PET-MAD-S 1.6 (machine-learned potential) run on strontium zinc oxysulfide (space group P6_3mc, #186) finished: elastic stiffness constant C44 = 36.15 GPa, Voigt-Reuss-Hill Poisson ratio ν_VRH = 0.293, longitudinal sound speed in the polycrystalline material = 5.075 km s⁻¹, transverse elastic wave velocity in the polycrystal = 2.746 km s⁻¹, Debye temperature ΘD from the average sound velocity = 341.1 K
SevenNet-0 (machine-learned potential) run on CoPtRh2 (space group I-4m2, #119) finished: elastic stiffness constant C44 = 105.9 GPa, Voigt-Reuss-Hill Poisson ratio ν_VRH = 0.371, longitudinal sound speed in the polycrystalline material = 4.981 km s⁻¹, transverse elastic wave velocity in the polycrystal = 2.257 km s⁻¹, Debye temperature ΘD from the average sound velocity = 315.7 K
MACE-MPA-0 (machine-learned potential) run on Sc2NiZn (space group P4/mmm) finished: elastic stiffness constant C44 = 48.74 GPa, Voigt-Reuss-Hill Poisson ratio ν_VRH = 0.267, longitudinal sound speed in the polycrystalline material = 5.220 km s⁻¹, transverse elastic wave velocity in the polycrystal = 2.942 km s⁻¹, Debye temperature ΘD from the average sound velocity = 377.0 K
PBEsol run on AlAs8Ga3In4 (space group P-4m2, #115) finished: elastic stiffness constant C44 = 41.70 GPa, Voigt-Reuss-Hill Poisson ratio ν_VRH = 0.277, Vickers hardness HV from an empirical formula = 4.823 GPa, longitudinal sound speed in the polycrystalline material = 4.418 km s⁻¹, transverse elastic wave velocity in the polycrystal = 2.454 km s⁻¹, Debye temperature ΘD from the average sound velocity = 277.0 K